Calculated properties

hexagonal PdBaO3 in P6_3mc, #186, -1.2% strain applied along the [11-20] axis
functional: GW (G0W0 from HSE06)
calculated VBM–CBM gap: 3.86 eV

cubic Cs2SiCl6 in Fm-3m, #225
functional: AM05
calculated minimum direct band gap: 3.457 eV